{"formula": "SrGeO3 (strontium germanate)", "sg": "P2_1/c, no. 14", "xc": "r²SCAN shifted to the HSE06 gap", "refractive index n (λ → ∞)": 1.74, "high-frequency dielectric constant": 3.03, "optical constant n at 589 nm": 1.76, "Δn (long-wavelength limit)": 0.048, "Δn(589 nm)": 0.049, "Abbe number (ν_d)": 48}
{"formula": "CuCoGaF6", "sg": "P-31c, no. 163", "xc": "r²SCAN+U shifted to the HSE06 gap", "refractive index n (λ → ∞)": 1.59, "high-frequency dielectric constant": 2.52, "optical constant n at 589 nm": 1.65, "Δn (long-wavelength limit)": 0.021, "Δn(589 nm)": 0.020, "direct-transition absorption onset at α = 1 × 10⁴ cm⁻¹ [eV]": 2.43}